Calculated properties

Crystal & Case & Functional & Remark & ¹⁷O quadrupole coupling constant (C_Q) [MHz] \\
\hline
reduced-density amorphous InGaZnO4 (ρ = 5.53 g cm⁻³) & O atom (bonded to 1 In, 1 Ga and 1 Zn at 1.83 to 2.06 Å), undefected host, quenched structure no. 3 & r²SCAN with semicore states & such values missed their lab check; a learned potential made the glass & 5.46 \\